Calculated properties

tetragonal KC2S2 [I4/mmm, No. 139]
functional: GGA-PBEsol
transverse acoustic velocity v_T in polycrystalline form: 1.808 km/s
θ_D from the mean sound velocity: 207.4 K

orthorhombic GaZnHfMg [Pmmm, No. 47]
functional: HSE06 hybrid DFT
transverse acoustic velocity v_T in polycrystalline form: 2.821 km/s
θ_D from the mean sound velocity: 357.1 K

Ga3Al3P4As2 [P3m1]
functional: GGA-PBEsol
transverse acoustic velocity v_T in polycrystalline form: 3.535 km/s
θ_D from the mean sound velocity: 423.4 K

orthorhombic ordered W0.5Mo0.5Pt [Pmmm, No. 47]
functional: optPBE-vdW
transverse acoustic velocity v_T in polycrystalline form: 2.799 km/s
θ_D from the mean sound velocity: 371.3 K

triclinic Nb3TaAs4P4 [P1, No. 1]
functional: GGA-PBEsol
transverse acoustic velocity v_T in polycrystalline form: 3.729 km/s
θ_D from the mean sound velocity: 480.4 K

tetragonal ZnCu2CdO4 [P-42m, No. 111]
functional: r2SCAN meta-GGA
transverse acoustic velocity v_T in polycrystalline form: 2.487 km/s
θ_D from the mean sound velocity: 368.9 K

monoclinic VLiS3 [Cm, No. 8]
functional: optB88-vdW
transverse acoustic velocity v_T in polycrystalline form: 1.911 km/s
θ_D from the mean sound velocity: 229.1 K

triclinic Al2Ga2Te5Se [P1, No. 1]
functional: PET-MAD-S 1.6+D3(BJ) (machine-learned potential)
transverse acoustic velocity v_T in polycrystalline form: 1.980 km/s
θ_D from the mean sound velocity: 208.9 K

Mg3BiI3 [Pm]
functional: r2SCAN meta-GGA
transverse acoustic velocity v_T in polycrystalline form: 1.256 km/s
θ_D from the mean sound velocity: 121.3 K

tetragonal Al2GaP2Sb [I-4m2, No. 119]
functional: PBEsol+D3
transverse acoustic velocity v_T in polycrystalline form: 3.231 km/s
θ_D from the mean sound velocity: 377.9 K

tetragonal Al2GaBN4 [I-42m, No. 121]
functional: GGA-PBEsol
transverse acoustic velocity v_T in polycrystalline form: 5.902 km/s
θ_D from the mean sound velocity: 924.4 K

MoPt2-type Ni2Cr
functional: GGA-PBEsol
transverse acoustic velocity v_T in polycrystalline form: 3.742 km/s
θ_D from the mean sound velocity: 568.1 K

LaYV2O8 [I-4m2]
functional: SevenNet-0+D3(BJ) (machine-learned potential)
transverse acoustic velocity v_T in polycrystalline form: 2.867 km/s
θ_D from the mean sound velocity: 394.6 K

trigonal Al2GaIn3P6 [P3m1, No. 156]
functional: GGA-PBEsol
transverse acoustic velocity v_T in polycrystalline form: 3.079 km/s
θ_D from the mean sound velocity: 360.4 K

monoclinic SnAu2BaS2Se2 [C2, No. 5]
functional: r2SCAN meta-GGA
transverse acoustic velocity v_T in polycrystalline form: 1.268 km/s
θ_D from the mean sound velocity: 139.1 K

monoclinic GaYN2 [P2/m, No. 10]
functional: GGA-PBEsol
transverse acoustic velocity v_T in polycrystalline form: 3.455 km/s
θ_D from the mean sound velocity: 502.0 K